crystal & case & method & remark & out-of-plane distance between metal-ion layers 7 and 8, numbered from the termination with the higher vacuum level [Å] \\
\hline
unsupported 8-cation-layer HfO2 (110) slab cleaved from the tetragonal P42/nmc phase & indexing cell: 3.6 × 3.6 × 5.2 Å, in-plane lattice: relaxed, reference area: as cut, surfaces: bare & r2SCAN+rVV10 & not checked against measurements & 2.636 \\
unsupported 8-cation-layer Hf0.5Zr0.5O2 (001) slab cleaved from the tetragonal P42/nmc phase & Miller indices referred to a 3.6 × 3.6 × 5.2 Å cell, alternating Hf and Zr planes, 2 H2O adsorbed per 26 Å² cell on each surface & r2SCAN+rVV10 & not checked against measurements; it may have no barrier to the lower form; sensitive to the arrangement of H; only metastable & 2.593 \\